First-principles data

compound  space group  system  method  remark  result
tetragonal HfWO4  P4/mmm  -  PET-MAD-S 1.6 (machine-learned potential)  -  bulk modulus 274 GPa
tetragonal RhCu2  I4/mmm  -  PBEsol  -  density of states within about 0.2 eV of the Fermi level 1.092 states/eV per atom; mean Fermi velocity 3.081 10⁵ m/s
orthorhombic ZrGeO4 (zirconium orthogermanate)  Cmmm  uniaxial [100] strain of +3%  GW (G0W0@PBE)  -  computed smallest direct gap 2.909 eV
Pb2HfZrO6  R3m  -  PBEsol  without LO-TO splitting  highest zone-center phonon 805 cm⁻¹
NaMnCl4  Cmmm  -  PBEsol  -  density 2.634 g/cm³; mean distance to the nearest neighbour 2.384 Å; lattice constant a 8.397 Å; lattice constant b 8.893 Å; lattice constant c 3.709 Å; mean distance from the Cl site to its first shell of neighbours 2.379 Å
cubic Ba2ZrTiO6  Fm-3m  -  SevenNet-0 (machine-learned potential)  -  formation energy -3.20 eV per atom
LiAlFe4Se8  F-43m  -  SevenNet-l3i5 (machine-learned potential)  -  volume 19.4 Å³ per atom
hexagonal ReB2  P63/mmc  +2% uniaxial strain along [1-100]  PET-OMat-S (machine-learned potential)  without LO-TO splitting  highest zone-center phonon 766 cm⁻¹
rhombohedral Ti2NbTa2C5  R3m  uniaxial [1-100] strain of -1%  PBEsol  -  mean transverse strain 0.236 %
NbSSe  -  2D sheet  WC  doubtful  work function 5.85 eV
MgSiTe3  -  sheet  PBEsol+SOC  doubtful  work function 5.49 eV
tetragonal Sr2HfZrO6  P4/mmm  using the Ba2HfZrO6 cell parameters  PBEsol  -  mean distance to the nearest neighbour 2.249 Å; mean distance from the Sr site to its 12 nearest neighbours 2.945 Å
Nb3Sn  Pm-3m  +2.4% shear strain between [001] and [110]  PBE  -  density of states within about 0.2 eV of the Fermi level 1.036 states/eV per atom; energy relative to the unstrained cell 2.375 meV/atom; shear stress 1.680 GPa
monoclinic LuInTa2O8  P2  under biaxial strain of +3% in the (001) plane, other dimensions fixed  PBEsol  -  electron effective mass 2.09 electron masses
A15 Nb3Sb  -  -  r2SCAN+rVV10  -  density of states within about 0.2 eV of the Fermi level 0.519 states/eV per atom
ScInSe2Te  R3m  -  vdW-DF-cx  -  computed smallest direct gap 1.234 eV